Calculated properties

When single Pb atom on free-standing monolayer 1H-MoS2 with one S of the top layer substituted by O (landing site for approach from below) is calculated with r²SCAN+rVV10, the Bader charge of Pb is 0.36 e, the Hirshfeld moment of Pb is 1.32 μB, the net spin moment is 2 μB and the shortest Pb-S distance is 2.61 Å.
When (0001) cleavage through a layer of substitutional Pb on Ru sites in Ru (P6_3/mmc) (lead sheet concentration 3.95/nm², equivalent to 1 in every 4 primitive planar cells, neutral supercell, split at an interlayer distance of 2.13 Å and then relaxed, Pb on the exposed face) is calculated with DFT-r2SCAN (remark: r2SCAN probably overstates the clean faces' magnetism), the Bader charge of Pb is 0.28 e, the shortest Pb-Ru distance is 2.877 Å and the height of Pb above the outermost host atom is 0.98 Å.